First-principles data

Compound & Space group & Method & Electron effective mass m$_{e}$* at 22° from the (001) normal [m0] & Electron m* at 9° relative to [10$\bar{1}$] [m0] & Electron effective mass along [010] [m0] \\
\hline
AgScP$_{2}$O$_{7}$ & C2, No. 5 & r2SCAN meta-GGA & 0.99 & 1.4 & 1.6 \\